Simulation summary

With PBEsol, we obtain for ordered ZnSe0.5Te0.5 [P3m1, no. 156] an E_form of -0.50 eV per atom.

With PBEsol, we obtain for NiFe [Pm-3m, no. 221] an E_form of 0.10 eV per atom.

Calculations on CoCu [Imma, no. 74] with PBEsol yield an E_form of 0.16 eV per atom.

Calculations on ordered Al0.5Ga0.5P0.5As0.5 [C2, no. 5] with PBE (remark: doubtful: it includes the strain energy of another functional's geometry) yield an E_form of -0.45 eV per atom.